Simulation summary

According to GGA-PBEsol, the [1-10]-axis Σ3 (44-5)/(-2-27) asymmetric tilt CSL boundary in W (bcc) (remark: not checked against measurements) has a work of separation, W_sep of 6.85 J/m2.
According to GGA-PBEsol, the Σ = 5 (740)/(810) asymmetrical tilt boundary about [001] in face-centred cubic Cu (remark: not checked against measurements) has a work of separation, W_sep of 2.97 J/m2.
At the GGA-PBEsol level, the Σ5 (210)[001] symmetric tilt grain boundary in bcc Mo (remark: not checked against measurements) shows a work of separation, W_sep of 4.90 J/m2.
According to r2SCAN meta-GGA, the Σ9 (114)[1-10] symmetric tilt boundary in fcc Rh (remark: not checked against measurements) has a work of separation, W_sep of 4.35 J/m2.